First-principles data

| crystal | space group | system | functional | remark | result |
|---|---|---|---|---|---|
| gas-phase dissociative ionization e⁻ + In(OiPr) → In + OiPr⁺ (rearranged) + 2 e⁻ | - | - | B2GP-PLYP-D3(BJ)//ωB97X-D3(BJ) | not checked against measurements | thermochemical threshold energy at 0 K 9.19 eV |
| NiSi2 (nickel disilicide) | - | close-packed A-step edge (square microfacet) on the (111) face, fluorite structure, unreconstructed, terrace ending in a whole Si-Ni-Si layer, one layer high, from the vicinal (223) surface with terraces 15.4 Å wide, third lowest-energy edge termination in PBEsol at midway chemical potentials, whose least coordinated atom is Ni with 4 neighbours, with 1 fewer Si atom per period than the crystal and its terraces would have, mean over the Si atoms with 9 neighbours within 2.80 Å | DFT-PBEsol | - | outward displacement from the bulk site (normal to the vicinal surface) -0.01 Å; mean change in its bond lengths from the bulk -0.7 % |
| WN | Pm-3m | neutral W vacancy, removed W referred to the pure element | PBEsol on rescaled r2SCAN geometries | not checked against measurements | defect formation energy 4.54 eV |
| tetragonal NbP (niobium monophosphide) | No. 109 | unsupported Ø 0.78 nm nanowire with [100] axial orientation, made, 10 atoms per repeat, as Nb5P5, 300 K, current along the wire | RPBE on rescaled r2SCAN geometries | not checked against measurements | ballistic conductance 3.45 G₀; ballistic conductance per cross-sectional area 0.551 ×10¹⁵ S/m²; ratio to the bulk's ballistic conductance per area 8.89; ratio to the bulk's conductivity (at the same constant relaxation time) 7.72 |
| amorphous In-Ga-Zn oxide (In:Ga:Zn = 4:2:3) | - | O atom (bonded to 2 In and 1 Ga at 1.81 to 2.17 Å), defect-free, quenched sample 3 | DFT-r2SCAN | such values missed their lab check; a learned potential made the glass | quadrupole coupling C_Q of ¹⁷O 4.97 MHz; field-gradient asymmetry η 0.74 |
| OH-terminated amorphous SiO2 (4.1 OH nm⁻²) | - | MoO2Cl2 adsorbed on a full inhibitor layer of acetic acid (bound by AcOH + OH* → C2H3O2* + H2O; 3.4 per nm²), 1.45 nm² cell | transition-state theory on ωB97M-V//r2SCAN+rVV10 | not checked against measurements; one patch of a glass that a learned potential made; the slab has a lower form; with estimated vibrations | Arrhenius activation energy of molecular desorption (400 °C) 0.79 eV; log10 of the rate constant of molecular desorption in s⁻¹ (250 °C) 10.2; log10 of the rate constant of molecular desorption in s⁻¹ (400 °C) 11.9; log10 of the rate constant of molecular desorption in s⁻¹ (550 °C) 13.0 |
| gas-phase reaction BH2N(C(CH3)(NCH(CH3)2))(CH(CH3)2) → BH2N(C(CH3)(NCH(CH3)2))(CHCH3) + CH3 | - | - | ωB97M(2)//PBE0-D3(BJ) | not checked against measurements | reaction enthalpy at 298 K 332.9 kJ/mol |
| gas-phase reaction ZrCp2Br2 → ZrCp2Br + Br | - | - | a collision-limit estimate on PBE0-D3(BJ) | not checked against measurements | log10 of an upper bound on the high-pressure rate constant in s⁻¹ (200 °C) -22.0; log10 of an upper bound on the high-pressure rate constant in s⁻¹ (300 °C) -15.1; log10 of an upper bound on the high-pressure rate constant in s⁻¹ (400 °C) -10.4 |
| initially bare (-111)-oriented monoclinic ZrO2 with 0.8 × 10¹⁴ S atoms/cm² incorporated in place of O | - | reaction O(surface) + 1/2 S2(g) → S(surface) + 1/2 O2(g), 1.33 nm² cell | r2SCAN+rVV10 | not checked against measurements | mean reaction energy (from zero up to this coverage) 1.19 eV |
| gaseous In(O2CH) | - | name: (formato)indium | ωB97M-V without VV10//ωB97X-D3(BJ) | - | dipole moment 1.46 D |
| gaseous SeMe2 | - | name: dimethylselenium | r2SCAN-D4//ωB97X-D3(BJ) | this method's mean absolute error is over its lab check's limit | vertical ionization energy 8.19 eV |
| β-ZrF4(100) with one added ZrF4 unit | - | ligand transfer F* + SiHCl(CH3)2 → Cl* + SiHF(CH3)2, which hands Cl to the added Zr atom (originally bonded to 6 F), 1.54 nm² cell | r2SCAN+rVV10 | not checked against measurements | adsorption energy before reaction (negative if bound) -0.69 eV; reaction energy (from the separated reactants to the separated products) -0.12 eV; reaction energy (from the separated reactants to the adsorbed products, before desorption) -0.94 eV; desorption energy of the gaseous product 0.82 eV |
| monoclinic HfO2 | P21/c | C on O's site, charge -1, spin 1/2, on the O site with 4 Hf at a mean 2.20 Å, about C1 symmetry, nucleus: C with 4 Hf at 2.15 to 2.27 Å, part of the defect and with the most spin | DFT-HSE06 | this charge is never the stable one | isotropic ¹³C hyperfine coupling a 22.6 MHz; axial ¹³C hyperfine coupling b (A∥ = a + 2b) 58.5 MHz; net spin on the atom (in its Voronoi cell) 0.695 electrons; net s spin on the atom (in its PAW sphere) 0.015 electrons; net p spin on the atom (in its PAW sphere) 0.338 electrons |
| Ge–Nb pair (neutral atoms, isolated) | - | lowest electronic state found, relative to the separate atoms | scalar-relativistic LDA | not checked against measurements | interaction energy (0.3 Å apart) 8319.2 eV; interaction energy (0.35 Å apart) 5605.7 eV; interaction energy (0.4 Å apart) 3874.0 eV; interaction energy (0.45 Å apart) 2774.1 eV; interaction energy (0.5 Å apart) 2051.5 eV; interaction energy (0.6 Å apart) 1091.5 eV |
| the gas-phase reaction TaI5 + H2S → TaI4(SH) + HI | - | - | r2SCAN-D4//PBE0-D3(BJ) | not checked against measurements | reaction enthalpy at 298 K 13.0 kJ/mol |
| the reaction cyclo[CCCHCH(O)CHCH]* → CCHCH(O)CHCHC* on Ru(10-15) | - | - | rev-vdW-DF2 | not checked against measurements | reaction energy (each species adsorbed separately) -0.10 eV |
| gaseous Cr(acac)2⁻ | - | quartet, anion of: bis(acetylacetonato)chromium | ωB97X-D3(BJ) | - | shortest Cr-O distance (center to ligand) 1.917 Å; longest Cr-O distance (center to ligand) 2.061 Å; smallest O-Cr-O angle 86 degrees; largest O-Cr-O angle 175 degrees |
| layered hexagonal phase of Al0.67Sc0.33N with a boron cation fraction of 8.33%, constrained to stay flat | - | clamped to the wurtzite phase's (0001) plane at +1% biaxial strain, one quasi-random Al28Sc16B4N48 cell | r2SCAN+rVV10 | not checked against measurements | energy relative to the wurtzite film 162.6 meV per formula unit |
| amorphous oxide with a metal composition of In:Ga:Zn = 1:1:4 | - | Zn atom (bonded to 4 O; 2.23 Å from the defect) at interstitial H (charge -1; as a hydroxyl; nearest metals Zn at 2.2 Å, Zn at 2.7 Å, In at 2.7 Å, Zn at 2.7 Å and Zn at 2.8 Å) | HSE06 on r2SCAN geometries | such values missed their lab check; a learned potential made the glass; it may ionize in a larger cell; metals trap two of the electrons, and in HSE06 such forms are almost never as stable as charge +1 | quadrupole coupling C_Q of ⁶⁷Zn 34.6 MHz |
| methyl-terminated OSG (SiCOH) with Me/Si = 1.0 (Si22C22O33H66 cell) | - | reaction Si-O + NH3 → Si-NH2 + H-O of one molecule with one Si-O bond, at one 1.63 Å bond picked for a low transition state, with the attacked Si bonded to 3 O and 1 C, and the leaving O to 2 Si at an angle of 140° to the bond | r2SCAN+rVV10 | not checked against measurements; the glass is a bond-switching model; other bonds change too | energy of the molecule beside the bond before it reacts (relative to the free gas and the empty glass) 0.07 eV |
| reaction ZrCl(OH)3(g) → Zr(OH)3(g) + Cl(g) | - | - | PBE0-D3(BJ)//ωB97X-D3(BJ) | not checked against measurements | bond dissociation energy at 0 K 5.09 eV |
| InN | P63mc | I1 stacking fault on (0001), under 3% tensile strain along the plane's normal, counting the work against that constant stress | PBEsol on r2SCAN geometries | - | step in an electron's potential energy across the fault (going towards the cation face) -0.061 eV |
| gas-phase dissociative ionization e⁻ + PH2(NHMe) → PH(NHMe)⁺ + H + 2 e⁻ | - | - | PBE0-D3(BJ)//ωB97X-D3(BJ) | not checked against measurements | thermochemical threshold energy at 0 K 10.14 eV |
| gas-phase DI channel e⁻ + SnH2F2 → 2e⁻ + SnHF2⁺ + H | - | - | ωB97M-V//ωB97X-D3(BJ) | not checked against measurements | thermochemical threshold energy at 0 K 12.01 eV |